Computed values

[PBE] ordered GaAs0.5Sb0.5 (11-20) surface (P3m1, trigonal), 8.4 Å thick film: nearest-neighbor distance averaged over all atoms = 2.517 Å, separation of the film's two opposite outermost atomic planes = 7.207 Å, minimum atomic pair distance r_min = 2.443 Å
[PBEsol] TiAl (010) surface (C2/m, monoclinic), 7.3 Å thick film: nearest-neighbor distance averaged over all atoms = 2.670 Å, separation of the film's two opposite outermost atomic planes = 5.788 Å, minimum atomic pair distance r_min = 2.620 Å
[PBE] CaMg (11-20) surface (R-3m, rhombohedral), 7.4 Å thick film: nearest-neighbor distance averaged over all atoms = 3.329 Å, separation of the film's two opposite outermost atomic planes = 5.788 Å, minimum atomic pair distance r_min = 3.262 Å
[PBE] TaW2 (10-10) surface (P-3m1, trigonal), 15.8 Å thick film: nearest-neighbor distance averaged over all atoms = 2.695 Å, separation of the film's two opposite outermost atomic planes = 14.07 Å, minimum atomic pair distance r_min = 2.549 Å
[PBE] PdNi (11-20) surface (R-3m, rhombohedral), 6.7 Å thick film: nearest-neighbor distance averaged over all atoms = 2.517 Å, separation of the film's two opposite outermost atomic planes = 5.423 Å, minimum atomic pair distance r_min = 2.403 Å
[PBE] PbSbAsO6 (11-20) surface (P312, trigonal), 10.4 Å thick film: nearest-neighbor distance averaged over all atoms = 1.928 Å, separation of the film's two opposite outermost atomic planes = 10.19 Å, minimum atomic pair distance r_min = 1.709 Å
[PBEsol] Ta2O5 (010) surface (Cmmm, orthorhombic), 13.0 Å thick film: nearest-neighbor distance averaged over all atoms = 1.931 Å, separation of the film's two opposite outermost atomic planes = 11.01 Å, minimum atomic pair distance r_min = 1.880 Å
[PBEsol] Ge3C (10-10) surface (P6_3mc, hexagonal), 6.2 Å thick film: nearest-neighbor distance averaged over all atoms = 2.105 Å, separation of the film's two opposite outermost atomic planes = 5.358 Å, minimum atomic pair distance r_min = 1.862 Å
[PBE] Co2NiAl (100) surface (I4/mmm, tetragonal), 7.1 Å thick film: nearest-neighbor distance averaged over all atoms = 2.439 Å, separation of the film's two opposite outermost atomic planes = 5.428 Å, minimum atomic pair distance r_min = 2.400 Å
[r2SCAN] ordered AlAs0.5Sb0.5 (11-20) surface (R3m, rhombohedral), 10.5 Å thick film: nearest-neighbor distance averaged over all atoms = 2.496 Å, separation of the film's two opposite outermost atomic planes = 9.228 Å, minimum atomic pair distance r_min = 2.415 Å
[PBEsol] Ti2SnN3Br (110) surface (P4/mmm, tetragonal), 10.8 Å thick film: nearest-neighbor distance averaged over all atoms = 2.118 Å, separation of the film's two opposite outermost atomic planes = 10.55 Å, minimum atomic pair distance r_min = 1.917 Å
[LDA] TiMoN2 (P-3m1), (10-10) surface, 9.7 Å film: nearest-neighbor distance averaged over all atoms = 2.064 Å, separation of the film's two opposite outermost atomic planes = 8.524 Å, minimum atomic pair distance r_min = 1.959 Å
[LDA] LiZn, (001) surface slab, roughly 7 Å in thickness, outermost Li sites occupied by Cd: nearest-neighbor distance averaged over all atoms = 2.593 Å, thickness excluding van der Waals radii = 6.495 Å, substituent–host NN distance in the slab = 2.711 Å
[PBE] Cu3Au-type Ag3Au (111) surface, 9.6 Å thick film: nearest-neighbor distance averaged over all atoms = 2.911 Å, separation of the film's two opposite outermost atomic planes = 7.154 Å, minimum atomic pair distance r_min = 2.905 Å
[PBEsol] Pt4Te3SSe4, sheet: nearest-neighbor distance averaged over all atoms = 2.504 Å, thickness excluding van der Waals radii = 2.773 Å, lattice constant a = 7.547 Å, mean separation ⟨d⟩ between sulfur and its 3 closest neighbors = 2.385 Å, mean separation ⟨d⟩ between tellurium and its 3 closest neighbors = 2.629 Å
[rVV10] GeSb2Se2Te2 (R3m, rhombohedral), atomically thin sheet, 1 layer thick: nearest-neighbor distance averaged over all atoms = 2.908 Å, thickness excluding van der Waals radii = 11.02 Å, lattice constant a = 4.176 Å
[PBE] CoWP (001) surface (Pnma, orthorhombic), 10.1 Å thick film: nearest-neighbor distance averaged over all atoms = 2.259 Å, separation of the film's two opposite outermost atomic planes = 8.856 Å, minimum atomic pair distance r_min = 2.164 Å
[r2SCAN] beta-Pt2Si (10-10) surface, 11.2 Å thick film: nearest-neighbor distance averaged over all atoms = 2.405 Å, separation of the film's two opposite outermost atomic planes = 9.560 Å, minimum atomic pair distance r_min = 2.303 Å
[PBEsol] HfNi2Si2 (100) surface (I4/mmm, tetragonal), 7.4 Å thick film: nearest-neighbor distance averaged over all atoms = 2.339 Å, separation of the film's two opposite outermost atomic planes = 6.024 Å, minimum atomic pair distance r_min = 2.213 Å
[PBE] NiSi (110) surface (Pmmn, orthorhombic), 8.9 Å thick film: nearest-neighbor distance averaged over all atoms = 2.324 Å, separation of the film's two opposite outermost atomic planes = 6.766 Å, minimum atomic pair distance r_min = 2.305 Å
[PBE] PdNiSeTe (P3m1), (11-20) surface, 4.0 Å film: nearest-neighbor distance averaged over all atoms = 2.434 Å, separation of the film's two opposite outermost atomic planes = 2.772 Å, minimum atomic pair distance r_min = 2.332 Å
[PBE] 6H-ZnS (10-10) surface, 7.8 Å thick film: nearest-neighbor distance averaged over all atoms = 2.239 Å, separation of the film's two opposite outermost atomic planes = 7.184 Å, minimum atomic pair distance r_min = 2.100 Å
[PBEsol] quaternary Heusler VFeCoAl (F-43m), (110) surface, 6.0 Å film: nearest-neighbor distance averaged over all atoms = 2.390 Å, separation of the film's two opposite outermost atomic planes = 4.417 Å, minimum atomic pair distance r_min = 2.346 Å
[PBEsol] MgTaNbO6 (100) surface (P-42_1m, tetragonal), 9.5 Å thick film: nearest-neighbor distance averaged over all atoms = 1.909 Å, separation of the film's two opposite outermost atomic planes = 9.216 Å, minimum atomic pair distance r_min = 1.789 Å
[PBEsol] NbCrAlC (11-20) surface (P-6m2, hexagonal), 7.4 Å thick film (remark: doubtful): nearest-neighbor distance averaged over all atoms = 2.159 Å, separation of the film's two opposite outermost atomic planes = 5.983 Å, minimum atomic pair distance r_min = 1.897 Å
[PBEsol] NbMo (010) surface (Cmmm, orthorhombic), 11.4 Å thick film: nearest-neighbor distance averaged over all atoms = 2.716 Å, separation of the film's two opposite outermost atomic planes = 9.115 Å, minimum atomic pair distance r_min = 2.660 Å
[PBEsol] ordered Cd0.75Hg0.25Se0.25Te0.75 (11-20) surface (R3m, rhombohedral), 6.8 Å thick film: nearest-neighbor distance averaged over all atoms = 2.715 Å, separation of the film's two opposite outermost atomic planes = 5.064 Å, minimum atomic pair distance r_min = 2.591 Å
[r2SCAN] ordered ZnSe0.2Te0.8 (11-20) surface (R3m, rhombohedral), 6.4 Å thick film: nearest-neighbor distance averaged over all atoms = 2.541 Å, separation of the film's two opposite outermost atomic planes = 4.699 Å, minimum atomic pair distance r_min = 2.385 Å
[PBEsol] BaCuF4 (Cmc21), (010) surface, 21.4 Å film: nearest-neighbor distance averaged over all atoms = 2.084 Å, separation of the film's two opposite outermost atomic planes = 19.77 Å, minimum atomic pair distance r_min = 1.906 Å
[PBE] ordered Hf0.5Ti0.5N (10-10) surface (P-3m1, trigonal), 5.3 Å thick film: nearest-neighbor distance averaged over all atoms = 2.099 Å, separation of the film's two opposite outermost atomic planes = 3.847 Å, minimum atomic pair distance r_min = 2.064 Å
[PBEsol] AuCuBi (100) surface (P4/nmm, tetragonal), 4.2 Å thick film: nearest-neighbor distance averaged over all atoms = 2.658 Å, separation of the film's two opposite outermost atomic planes = 2.303 Å, minimum atomic pair distance r_min = 2.623 Å
[PBE] LaIrSi3 (100) surface (I4mm, tetragonal), 8.6 Å thick film: nearest-neighbor distance averaged over all atoms = 2.532 Å, separation of the film's two opposite outermost atomic planes = 6.502 Å, minimum atomic pair distance r_min = 2.316 Å